formula; method; Eckart tunneling factor at the highest transition state (100 °C); Eckart tunneling factor at the highest transition state (200 °C); Eckart tunneling factor at the highest transition state (300 °C); Eckart tunneling factor at the highest transition state (400 °C)
the gas-phase addition MoOCl4 + HBr → Mo(OH)BrCl4; ωB97M-V//ωB97X-D3(BJ); 3.2; 2; 1.6; 1.4
gas-phase abstraction Ti(CH3)2Cp2 + Cl → Ti(CH2)(CH3)Cp2 + HCl; ωB97M-V//ωB97X-D3(BJ); 1; 1; 1; 1